At the DFT (r2SCAN) level, an ultrathin sheet of ordered Sb2Se1.5Te1.5 (+4.5% biaxial strain in its plane) (remark: doubtful) shows a hole mass (harmonic mean over directions) of 1.101 m_e. At the DFT (PBE) level, 1T-PtTe2 (-0.5% biaxial strain in the (10-10) plane) (remark: without LO-TO splitting) shows a top optical phonon of 163 cm-1. According to DFT (LDA), ordered Sn0.5Si0.5C (Pmm2, no. 25) (remark: doubtful: the k-mesh, or the interpolation on it, may be too coarse) has a density of states within about 0.2 eV of the Fermi level of 0.338 states/eV per atom. At the SevenNet-l3i5 (machine-learned potential) level, AlGaCu (F-43m, no. 216) shows a shear modulus (Hill average) of 23.86 GPa, a Young's modulus (Hill average) of 65.76 GPa, an elastic constant C11 of 116.0 GPa, an elastic constant C12 of 76.61 GPa, an elastic constant C44 of 27.11 GPa and a Poisson's ratio (Hill average) of 0.378. According to PET-MAD-S 1.6+D3(BJ) (machine-learned potential), AlCuCl2Br2 (Cm, no. 8) has a lowest optical phonon at the zone centre (negative if imaginary) of 39.11 cm⁻¹. At the PET-OMat-S (machine-learned potential) level, hexagonal Laves phase VBe2 shows a volume of 9.7 Å³/atom. According to PBE+U, Cu2Mn3O5 (R-3m, no. 166) has a net moment of 1.30 μB/atom. At the DFT (PBEsol) level, Sn8PdPt (C222, no. 21) (+1% uniaxial strain along [100]) shows a longest distance from Sn to its first shell of neighbours of 2.803 Å and a mean transverse strain of -0.319 %. According to HSE06@PBE, ordered Sn0.5Si0.5O2 (Cmmm, no. 65) has a calculated band gap of 3.66 eV. According to DFT (PBEsol), InCu2ScO4 (C2/m, no. 12) (+1% uniaxial strain along [001]) has a mean transverse strain of -0.248 %. According to DFT (PBEsol), ordered GaAs0.8Sb0.2 (R3m, no. 160) has an energy of formation of -0.24 eV/atom. According to MACE-MPA-0 (machine-learned potential), Co3Ni2Si10 (C2/m) (+6.75% shear strain between [100] and [010]) has an energy relative to the unstrained cell of 9.302 meV/atom and a shear stress of 3.395 GPa. According to DFT (r2SCAN), ordered BaZr0.5Ti0.5O3 (Fm-3m, no. 225) has a density of 6.150 g/cm³, a mean distance to the nearest neighbour of 2.183 Å, a lattice constant a of 8.196 Å and a mean distance from the Ti site to its 6 nearest neighbours of 1.990 Å. According to DFT (PBEsol), SnTi2PbO6 (P4/mmm, no. 123) has a bulk modulus of 191 GPa. At the HSE06@PBE level, ordered CaMg0.5Hg0.5NI (Cmm2, no. 35) shows a calculated smallest direct gap of 1.911 eV. At the DFT (PBEsol) level, BiSn5Cu3Au3 (P3m1, no. 156) shows a density of states within about 0.4 eV of the Fermi level of 0.358 states/eV per atom. At the DFT (PBE) level, Mn2W4B (Fd-3m, no. 227) shows a lattice constant a of 11.47 Å. At the optB86b-vdW level, Bi2ZnSr2 (Ibam, no. 72) shows a density of states within about 0.2 eV of the Fermi level of 0.084 states/eV per atom. At the DFT (PBEsol) level, ordered Cd0.4Zn0.6S0.6Se0.4 (R3m, no. 160) (+1.5% uniaxial strain along [0001]) shows an energy relative to the unstrained cell of 1.438 meV/atom and a uniaxial stress, positive in tension of 1.415 GPa. At the DFT (PBE) level, Ca2NI (R-3m, no. 166) shows a lowest optical phonon at the zone centre (negative if imaginary) of 76.43 cm⁻¹. According to DFT (r2SCAN), AlB2 (P6/mmm, no. 191) has a density of states within about 0.2 eV of the Fermi level of 0.117 states/eV per atom. At the DFT (r2SCAN) level, Sc4In3N7 (C2/m) shows a volume of 11.9 Å³/atom. According to PET-MAD-S 1.6 (machine-learned potential), rock-salt SiC (Fm-3m) has a shear modulus (Hill average) of 251.6 GPa, a Young's modulus (Hill average) of 566.5 GPa, an elastic constant C11 of 444.0 GPa, an elastic constant C12 of 156.5 GPa, an elastic constant C44 of 365.9 GPa and a Poisson's ratio (Hill average) of 0.126. In the lab, SiC (phase not stated) shows a shear modulus of 174 GPa (ceramic, reaction bonded, density 3210 kg/m3), a Young's modulus of 450 GPa (bulk form) and a Poisson's ratio of 0.17 (single crystal). According to DFT (PBEsol), Co2ZnGe (Fm-3m, no. 225) has a volume of 11.3 Å³/atom.